Calculations on Te4Y3 (#55) with r²SCAN yield a density of 5.39 g/cm³, an energy above competing phases of 18 meV/atom, a cohesive energy of 4.73 eV/atom and a states at Fermi level of 0.26 per eV per atom.
With spin-polarised G₀W₀@r2SCAN+U, we obtain for F4FeZn (#65) (start: r²SCAN+U) a margin from the conduction edge up to the lowest empty d level by G0W0 from r2SCAN+U of 2.23 eV.
With r²SCAN, we obtain for Ho3LaS6 (#11) a volume of 23.7 Å³/atom.
Calculations on Zn6VO4(PO4)3 (P1) with r²SCAN yield a bulk modulus of 73 GPa.
Calculations on InNaTe2 (#122) with DD-RSH-CAM with spin-orbit coupling yield a computed band gap of 2.49 eV.
With r²SCAN, we obtain for the (01-13) facet of Fe7Ni2 (#164) a surface energy of 2.36 J/m2.
With Boltzmann equation in r2SCAN, with B's mass set to 26.5, we obtain for FeB2 (Pnma) (temperature: 300, mass of: B, mass: 26.5) a mean lattice thermal conductivity at 300 K by the Boltzmann equation in r2SCAN, with one element's mass changed of 34.44 W/(m K), a lattice thermal conductivity in its best direction at 300 K by the Boltzmann equation in r2SCAN, with one element's mass changed of 38.60 W/(m K), a lattice thermal conductivity in its worst direction at 300 K by the Boltzmann equation in r2SCAN, with one element's mass changed of 31.43 W/(m K), a ratio of the best direction's lattice thermal conductivity to the worst's at 300 K by the Boltzmann equation in r2SCAN, with one element's mass changed of 1.23, a mean lattice thermal conductivity with one isotope of each element at 300 K by the Boltzmann equation in r2SCAN, with one element's mass changed of 40.91 W/(m K) and a mean width of the phonons, as a share of their frequency, at 300 K by the Boltzmann equation in r2SCAN, with one element's mass changed of 0.32 %.
With r2SCAN+rVV10, we obtain for CsGeSe4Sm (#19) a density of 5.15 g/cm³ and an energy above competing phases of -31 meV/atom. In experiments on CsGeSe4Sm (P212121), the density is 5.134 g/cm³ (orthorhombic, X-ray density).